Computed values

| crystal | space group | case | theory | result |
|---|---|---|---|---|
| Ga2InAs2Sb | P3m1 | (10-10) biaxial strain, ε = -1% | MACE-MPA-0 (machine-learned potential) | E_strain 1.656 meV atom⁻¹; average in-plane stress (tensile positive) -0.957 GPa |
| Tl2Li4CTe | R-3m | - | DFT-PBE | mean atomic volume 19.8 Å³/atom |
| Pb2GeSe3 | P-3m1 | - | DFT-PBE | VRH shear modulus G 32.31 GPa; Young's modulus E in the Hill approximation 79.79 GPa; stiffness matrix element C11 89.47 GPa; stiffness matrix element C12 22.49 GPa; stiffness matrix element C13 36.59 GPa; stiffness matrix element C33 80.71 GPa |
| Na-Y-Bi compound NaYBi6 | P4/mmm | (001) biaxial strain, ε = -2% | DFT-PBEsol | cell length a 4.729 angstrom; c-axis lattice parameter 10.25 angstrom; volumetric mass density 9.892 g cm⁻³; mean nearest-neighbour distance 3.344 angstrom; shortest Y–X distance (X in the first shell) 3.344 angstrom; longest Y bond length in the first coordination shell 3.477 angstrom |